First-principles data

Q: What does transition-state theory on rev-vdW-DF2//r2SCAN+rVV10 give for the reaction MoOF4 → MoF4* + O* at a full inhibitor layer of aniline (bound by aniline → C6H6N* + ½ H2; 2.0 per nm²) on pristine W(110) (10 Pa gas pressure, 1.48 nm² cell) (remark: not checked against measurements; with estimated vibrations)?
A: The log₁₀ of the net reaction rate per surface site (s⁻¹) at 250 °C, side reactions ignored is 4.2, the log₁₀ of the net reaction rate per surface site (s⁻¹) at 400 °C, side reactions ignored is 3.9 and the log₁₀ of the net reaction rate per surface site (s⁻¹) at 550 °C, side reactions ignored is 3.5.

Q: What does transition-state theory on rev-vdW-DF2//r2SCAN+rVV10 give for the reaction O-H* + Ru(tmm)(CO)3 → O-Ru(CO)3(tmm·H)* (Ru(tmm)(CO)3 = tricarbonyl(trimethylenemethane)ruthenium) on amorphous Al₂O₃ with 7.2 OH/nm² (10 Pa gas pressure, 1.11 nm² cell) (remark: this method missed its lab check on sticking probabilities; a lower path may exist; one patch of a glass that a learned potential made; the product can fall back, so it assumes a further step that takes 1 s; the slab has a lower form; with estimated vibrations)?
A: The log₁₀ of the net reaction rate per surface site (s⁻¹) at 150 °C, side reactions ignored is -11.9, the log₁₀ of the net reaction rate per surface site (s⁻¹) at 250 °C, side reactions ignored is -12.3, the log₁₀ of the net reaction rate per surface site (s⁻¹) at 350 °C, side reactions ignored is -12.6 and the log₁₀ of the net reaction rate per surface site (s⁻¹) at 450 °C, side reactions ignored is -12.8.

Q: What does transition-state theory on HSE06-D3(BJ)//r2SCAN+rVV10 give for the reaction O-H* + Ru(tmm)(CO)3 → O-Ru(CO)3(tmm·H)* (Ru(tmm)(CO)3 = tricarbonyl(trimethylenemethane)ruthenium) at a full inhibitor layer of aniline (bound by aniline → C6H6N* + H*; 1.4 per nm²), less one molecule per cell, on dehydrated surface of amorphous SiO₂ bearing strained, exposed Si centers and 1.4 free OH groups per square nanometer (10 Pa gas pressure, 1.45 nm² cell) (remark: not checked against measurements; one patch of a glass that a learned potential made; the product can fall back, so it assumes a further step that takes 1 s; the slab has a lower form; with estimated vibrations)?
A: The log₁₀ of the net reaction rate per surface site (s⁻¹) at 150 °C, side reactions ignored is -6.5, the log₁₀ of the net reaction rate per surface site (s⁻¹) at 250 °C, side reactions ignored is -6.3 and the log₁₀ of the net reaction rate per surface site (s⁻¹) at 350 °C, side reactions ignored is -7.4.

Q: What does transition-state theory on rev-vdW-DF2//r2SCAN+rVV10 give for the reaction Ti(NMe2)4 → Ti(NMe2)3* + NMe2* (Ti(NMe2)4 = tetrakis(dimethylamido)titanium) at a full inhibitor layer of acetylacetone (enol) (bound by Hacac → C5H7O2* + ½ H2; 2.5 per nm²) on pristine Ru(0001) (10 Pa gas pressure, 1.57 nm² cell) (remark: not checked against measurements; from a constrained structure, not a true saddle; the inhibitors move aside, over an unknown barrier; the product can fall back, so it assumes a further step that takes 1 s; with estimated vibrations)?
A: The log₁₀ of the net reaction rate per surface site (s⁻¹) at 150 °C, side reactions ignored is -27.3, the log₁₀ of the net reaction rate per surface site (s⁻¹) at 250 °C, side reactions ignored is -25.9 and the log₁₀ of the net reaction rate per surface site (s⁻¹) at 350 °C, side reactions ignored is -25.0.

Q: What does transition-state theory on rev-vdW-DF2//r2SCAN+rVV10 give for the reaction O-H* + HfCp(NMe2)3 → O-Hf(C5H5)(NMe2)2* + HNMe2 (HfCp(NMe2)3 = (cyclopentadienyl)tris(dimethylamido)hafnium) at a full inhibitor layer of benzenethiol (bound by PhSH + OH* → C6H5S* + H2O; 4.2 per nm²) on amorphous HfO2 with 6.7 OH per nm² (1.19 nm² cell, gas at 10 Pa) (remark: not checked against measurements; a higher saddle may lie on the way; a surface atom is drawn up, over an unknown barrier; an unconfirmed saddle; one patch of a glass that a learned potential made; the separated products may be too high; with estimated vibrations)?
A: The log₁₀ of the net reaction rate per surface site (s⁻¹) at 150 °C, side reactions ignored is -38.9, the log₁₀ of the net reaction rate per surface site (s⁻¹) at 250 °C, side reactions ignored is -32.8 and the log₁₀ of the net reaction rate per surface site (s⁻¹) at 350 °C, side reactions ignored is -28.7.

Q: What does transition-state theory on optB88-vdW//r2SCAN+rVV10 give for the reaction MoOF4 → MoOF3* + F* at a full inhibitor layer of acetylacetone (enol) (bound by Hacac → C5H7O2* + ½ H2; 3.4 per nm²), less one molecule per cell, on TiN(100) (clean surface) (10 Pa gas pressure, 1.78 nm² cell) (remark: not checked against measurements; its electronic state is in doubt; with estimated vibrations)?
A: The log₁₀ of the net reaction rate per surface site (s⁻¹) at 250 °C, side reactions ignored is 4.2, the log₁₀ of the net reaction rate per surface site (s⁻¹) at 400 °C, side reactions ignored is 4.2 and the log₁₀ of the net reaction rate per surface site (s⁻¹) at 550 °C, side reactions ignored is 4.1.

Task: estimate the transition-state theory on optB88-vdW//r2SCAN+rVV10 result for the reaction N-H* + SiH2I2 → N-SiH2I* + HI on non-crystalline Si₃N₄ with 4.3 surface NH₂ and 4.3 surface NH per square nanometer (10 Pa gas pressure, 1.16 nm² cell) (remark: r2SCAN+rVV10 missed its lab check on sticking probabilities; its edge-sharing tetrahedra may be unusually reactive; one patch of a glass that a learned potential made; the adsorbed by-product has given its proton to another atom; the adsorbed molecule has a nearly broken bond; the slab has a lower form).
Answer: log₁₀ of the net reaction rate per surface site (s⁻¹) at 150 °C, side reactions ignored 4.0, log₁₀ of the net reaction rate per surface site (s⁻¹) at 250 °C, side reactions ignored 3.1, log₁₀ of the net reaction rate per surface site (s⁻¹) at 350 °C, side reactions ignored 2.3 and log₁₀ of the net reaction rate per surface site (s⁻¹) at 450 °C, side reactions ignored 1.7

Task: estimate the transition-state theory on r2SCAN+rVV10 result for the reaction [C2H3O2]* + Hf(NMe2)4 → NMe2* + [C2H3O2]Hf(NMe2)3* (Hf(NMe2)4 = tetrakis(dimethylamido)hafnium) at a full inhibitor layer of acetic acid (bound by AcOH → C2H3O2* + ½ H2; 6.7 per nm²), less one molecule per cell, on pristine Cu(111) (10 Pa gas pressure, 1.48 nm² cell) (remark: not checked against measurements; from a constrained structure, not a true saddle; the product can fall back, so it assumes a further step that takes 1 s; the top may be a constrained point on the way into the layer; with estimated vibrations).
Answer: log₁₀ of the net reaction rate per surface site (s⁻¹) at 150 °C, side reactions ignored -7.2, log₁₀ of the net reaction rate per surface site (s⁻¹) at 250 °C, side reactions ignored -9.4 and log₁₀ of the net reaction rate per surface site (s⁻¹) at 350 °C, side reactions ignored -10.8